Computed values

Task: estimate the PET-OMat-S (machine-learned potential) result for Ta at the Sc position (Ta_Sc) (8-fold site) in Sc₄AgZnGa₂ in R3̄m (1 in 16).
Answer: substitutional energy 1.71 eV

Task: estimate the HSE06 result for P at the O position (P_O) (site 8 of 8) in HfNbTi₂O₈ in Pmm2 (1 in 16).
Answer: substitutional energy 5.48 eV